Computed values

Calculations on As2OS2 [C2/m, no. 12] with DFT-LDA yield a mean electron effective mass of 0.44 m_e. Calculations on K2PbW2O8 [R-3m] with GAM yield a mean electron effective mass of 1.73 m_e. Calculations on Be4SbAsN6 [Cm, no. 8] with HSE06 hybrid DFT yield a mean electron effective mass of 0.43 m_e. With HISS, we obtain for Li2TlICl2 [I-42m, no. 121] a mean electron effective mass of 0.55 m_e. Calculations on Al3PAs2 [Cmc21, no. 36] with HSE12 (remark: doubtful) yield a mean electron effective mass of 0.30 m_e. Calculations on FrLuS2 [P63/mmc, no. 194] with DFT (PBEsol) yield a mean electron effective mass of 0.42 m_e. With r2SCAN-L, we obtain for SrLaCuTe3 [P21/m, no. 11] a mean electron effective mass of 0.50 m_e. Calculations on lithium zinc orthogermanate [Pmn21, no. 31] with HISS yield a mean electron effective mass of 0.42 m_e. With N12, we obtain for a sheet of SbTeBr [P3m1, no. 156] (layer count 1) a mean electron effective mass of 0.16 m_e. Calculations on a sheet of ZrPtSSe3 [Pm, no. 6] (layer count 1) with HSE06+D3 yield a mean electron effective mass of 0.38 m_e. With BEEF-vdW, we obtain for K2Na2Ag2SbBi [Pm, no. 6] a mean electron effective mass of 0.17 m_e. Calculations on Ga4Se3S [Cm, no. 8] with r2SCAN+D3(BJ) (remark: doubtful) yield a mean electron effective mass of 0.39 m_e. Calculations on SrVZnF6 [P312] with vdW-DF-cx yield a mean electron effective mass of 0.64 m_e. With r2SCAN meta-GGA, we obtain for trilithium tantalate [I-43m, no. 217] a mean electron effective mass of 1.36 m_e. Calculations on Se3S [P1, no. 1] with rev-vdW-DF2 yield a mean electron effective mass of 0.77 m_e. Calculations on Cs2PbCl2Br2 [I4/mmm, no. 139] with r2SCAN meta-GGA yield a mean electron effective mass of 0.34 m_e.